Computed values

TM run on AuSnBi (C2) finished: formation energy = 0.00 eV/atom
SevenNet-l3i5+D3(BJ) (machine-learned potential) run on TeSO4 (C2/c, no. 15) finished: formation energy = -1.03 eV/atom
DFT-PBEsol run on CaSiP2O8 (C2/c, no. 15) finished: formation energy = -2.70 eV/atom
SCAN run on Ca3Al3Si2TaO14 (P321, no. 150) (remark: doubtful: it includes the strain energy of another functional's geometry) finished: formation energy = -3.37 eV/atom
SevenNet-l3i5 (machine-learned potential) run on Ca-Mg-In compound Ca3MgIn16 (Pm, no. 6) (remark: doubtful: it relaxed to a cell whose proportions differ from the given one's by over 8%) finished: formation energy = -0.17 eV/atom
DFT-PBEsol run on Hf3GeO8 (I-42m, no. 121) finished: formation energy = -3.11 eV/atom
DFT-PBEsol run on rubidium potassium sodium antimonide RbKNaSb (P-3m1, no. 164) finished: formation energy = -0.42 eV/atom
AM05 run on AgAuCdSiS4 (I-4) (remark: doubtful: it includes the strain energy of another functional's geometry) finished: formation energy = -0.33 eV/atom
LAK run on tungsten tantalum selenide WTa3Se8 (P-6m2, no. 187) (remark: doubtful: it includes the strain energy of another functional's geometry) finished: formation energy = -0.73 eV/atom
DFT-PBEsol run on Mn4MgS3Se2 (R3m, no. 160) (remark: not the ground state) finished: formation energy = -0.49 eV/atom
DFT-PBEsol run on SbGaCl6 (C2, no. 5) (remark: doubtful: it includes the strain energy of another functional's geometry) finished: formation energy = -1.05 eV/atom
SevenNet-0 (machine-learned potential) run on lead mercury tin sulfide Pb2HgSnS4 (Pmm2, no. 25) finished: formation energy = -0.35 eV/atom